Simulation summary

hydroxylated m-HfO2(-111) slab with 2.3 singly coordinated and 2.3 bridge-bonded OH groups per nm² of surface, surface Hf atom (bonded to 7 O; 1.8 Å below the adsorbate-free surface's top heavy atom) beside reacted EtCOOH (split into C3H5O2 (on Hf) and H (on O)), adsorbed at an areal density of 0.76/nm² by r2SCAN ΔSCF on r2SCAN+rVV10 geometries (remark: its lab check passed, but had no case like this; other products may be lower; less sure for a transition metal in a compound) -> Hf 4f7/2 BE shift from the substrate signal 0.17 eV, initial-state contribution to the Hf 4f7/2 core-level shift relative to the substrate peak 0.07 eV, final-state contribution to the Hf 4f7/2 core-level shift relative to the substrate peak 0.10 eV